Compound  Symmetry  Functional  Result
trigonal nickel manganese oxide (NiMn₂O₈)  #147  r²SCAN+U+rVV10  electron effective mass in the ab plane 2.1 m_e; electron effective mass along the c axis 1.9 m_e
calcite-type chromium orthoborate  -  r²SCAN+U  electron effective mass in the ab plane 2.1 m_e; electron effective mass along the c axis 2.2 m_e
monoclinic sodium zinc palladium oxide (Na₂ZnPd₂O₆)  #12  DFT-r2SCAN  electron effective mass along the b axis 1.6 m_e; electron mass 18° off the a-axis 1.9 m_e; electron effective mass along a direction 18° from the reciprocal axis c* 3.4 m_e
C9H27Ge4  R-3  r²SCAN+rVV10  electron effective mass in the ab plane 0.89 m_e; electron effective mass along the c axis 0.87 m_e
tetragonal strontium oxyorthosilicate (Sr₃SiO₅)  #140  DFT-r2SCAN  electron effective mass in the ab plane 0.48 m_e; electron effective mass along the c axis 0.44 m_e
Cs2Sc2ZrSe6  C2/m  r²SCAN+rVV10  electron effective mass along the b axis 0.49 m_e; electron mass 6° off the a-axis 0.70 m_e; electron effective mass along a direction 6° from the reciprocal axis c* 1.7 m_e
tetragonal erbium chromium oxide (ErCrO₄)  #98  r²SCAN+U  electron effective mass in the ab plane 6.7 m_e; electron effective mass along the c axis 2.3 m_e
Na2CuZnF6  P21/c  DFT-r2SCAN  me* at 3° from c 7.6 m_e; electron effective mass along the b axis 8.5 m_e; electron effective mass m* along a direction tilted 3° from the reciprocal axis a* 13 m_e
orthorhombic silver nickel chloride (Ag₂NiCl₄)  #65  r²SCAN+U  electron effective mass along the c axis 2.1 m_e; conduction-band effective mass along a 21 m_e
monoclinic cesium rubidium zinc oxide (Cs₄Rb₂Zn₂O₅)  #12  DFT-r2SCAN  electron effective mass at 4° from [101] 0.36 m_e; electron effective mass along the b axis 0.40 m_e; electron effective mass at 3° from [101̄] 0.48 m_e
HfO2  Pmn21  DFT-r2SCAN  conduction-band effective mass along a 0.76 m_e; electron effective mass along the c axis 0.92 m_e; electron effective mass along the b axis 30 m_e
Cu2MgSnTe4  I-4  r²SCAN+rVV10  electron effective mass in the ab plane 0.22 m_e; electron effective mass along the c axis 0.26 m_e